Computed values

TM gives Zr3N2 [Immm] a density of states within about 0.2 eV of the Fermi level of 0.415 states/eV per atom.

LDA gives a thin film exposing the (001) face of Nb2Cu (roughly 9 Å in thickness, outermost Nb sites occupied by V) (remark: doubtful) a work function of 3.79 eV.

r²SCAN predicts that the CoNbGe2 (100) surface [P4/nmm] (film thickness 3.7 Å) has a surface energy of 1.66 J/m².

rVV10 predicts that a nanosheet of WMo2S4Te2 [Cm] (1-layer slab) has a calculated smallest direct gap of 1.406 eV.